First-principles data

## AlB3N4 (space group P-43m)
PET-MAD-S 1.6 (machine-learned potential) results
BN–AlN mixing energy (F-43m endmembers as reference): 307.8 meV/atom